Calculated properties

crystal; symmetry; system; theory; remark; result
tetragonal P42/nmc HfO2 with Gd substituting 6.25% of the cation sites and charge-compensating vacancies on 1.56% of the O sites; -; clamped to the polar phase's (111) plane at -3% biaxial strain, in its own lowest orientation, one quasi-random Hf30Gd2O63 cell; DFT-LDA; "the same calculation in r2SCAN+rVV10 missed its lab check; the tetragonal cell is distorted, and is tetragonal only on average"; energy relative to the polar orthorhombic Pca2_1 film -26.8 meV per formula unit
hydroxylated anatase TiO2(001), with 4.7 terminal OH per nm²; -; "band of the bend of OH bonded to Ti (mixed with the Ti-O stretch of OH bonded to Ti; the 4th highest in wavenumber of 4 such; one mode per cell), 1.3 nm² cell"; DFT (PBEsol); "such values missed their lab check in r2SCAN+rVV10; the real surface's full reconstruction is left out; less sure, as it couples to atoms that were held"; harmonic frequency 610 cm^-1
WH2F4 + SiH4 → WH3F3 + SiH3F (gas-phase ligand exchange); -; -; PBE0-D3(BJ)//ωB97X-D3(BJ); not checked against measurements; 298 K reaction enthalpy -33.1 kJ/mol
fluorinated monoclinic ZrO2(-111), with 18.0 F per nm²; -; "reaction Zr(tfac)2* + F* + Htfac(g) → Zr(tfac)3* + HF(g) (tfac = trifluoroacetylacetonate) at a top Zr atom (originally bonded to 6 F; already out on the surface, 6.4 Å from its lattice site), in a rebuilt form of the surface, 1.33 nm² cell"; rev-vdW-DF2//r2SCAN+rVV10; "not checked against measurements; crowded by its periodic images; includes a rearrangement of the surface; the surface has many rebuilt forms, and lower ones may exist; the surface is metastable, as it has a lower form"; ligand-uptake reaction energy 0.33 eV
a-InGaO (In:Ga = 3:1); -; "In atom (bonded to 6 O; 3.73 Å from the defect) at an O vacancy holding two H (charge 0; as two H on metals; the missing O was bonded to 4 In; nearest metals In at 2.2 Å, In at 2.2 Å, In at 2.2 Å, In at 2.4 Å and In at 3.7 Å)"; r2SCAN meta-GGA; "such values missed their lab check, which had only other elements; a learned potential made the glass"; "¹¹⁵In nuclear quadrupole coupling constant (C_Q) 108 MHz; EFG asymmetry parameter η 0.37"
Si2Cl6 adsorbed on the Br-precovered (4.8 nm⁻²), Si-terminated (112) surface of tetragonal MoSi2; -; 1.24 nm² cell; rev-vdW-DF2; -; "Cl–Si bond distance in the adsorbate 2.05 Å; intra-adsorbate Si–Si bond length 2.35 Å"
α-Al2O3; R-3c; Sc on Al's site, charge -1, spin 1/2, about C1 symmetry, nucleus: O with 4 Al at 1.85 to 1.98 Å, 3.31 Å from the atom with the most spin; HSE06 hybrid DFT; -; PAW-sphere p spin population of the atom 0.004 electrons
sphalerite-type AlN with Sr and Ti occupying 12.5% and 12.5% of the cation sublattice, respectively; -; stress-free, one quasi-random Al36Sr6Ti6N48 cell; r2SCAN+rVV10; not checked against measurements; total energy difference with respect to the wurtzite phase 63.2 meV per formula unit
isolated Bi adatom on H-passivated Si(111) with one H per top-layer Si atom; -; -; r2SCAN+rVV10; it has partly or wholly broken a bond of the surface; "shortest interatomic distance to H at the equilibrium adsorption site (lowest in energy) 1.80 Å; zad − z_top(clean) at the lowest-energy site 1.19 Å; q_Bader at the most stable adsorption site 0.34 e; absolute Hirshfeld spin moment of the adatom at its most stable site 0.86 Bohr magnetons"
pristine ruthenium (0001) surface; -; one impact of a neutral 50 eV Ar atom, incident along the normal, aimed at a point 0.1 Å from the highest Ru atom, on a line that passes 0.10 Å from Ru at the top and 1.48 Å from Ru 2.0 Å below the top, slab at 0 K; r2SCAN meta-GGA; "not checked against measurements; one trajectory, not a mean"; E_final − E_initial (relaxed slab + outgoing species at rest vs. untouched slab + free projectile) 7.92 eV
(-111) face of monoclinic-phase HfO2 hydroxylated to 2.3 terminal and 2.3 bridging OH nm⁻² with 2.3 coadsorbed H2O nm⁻²; -; C atom (bonded to H, O and 2 C) of intact adsorbed iPrOH, coverage 0.76 per nm²; HSE06 ΔSCF on r2SCAN+rVV10 geometries; not checked against measurements; C 1s XPS binding-energy shift vs. the C with H, O and 2 C neighbors in gas-phase isopropanol -0.33 eV
aqueous conversion of [AsO(C2O4)(OH)]²⁻ (distorted seesaw, singlet, ligand bound by 2 carboxyl O) to [AsO(C2O4)(OH)]²⁻ (trigonal pyramidal, singlet, ligand bound by 1 carboxyl O); -; ligand, in any protonation state: oxalate; LC-ωPBE-D3(BJ)/SMD//B3LYP-D4 with no outer waters; not checked against measurements; standard Gibbs energy difference (products − reactants) at 25 °C 3.7 kJ/mol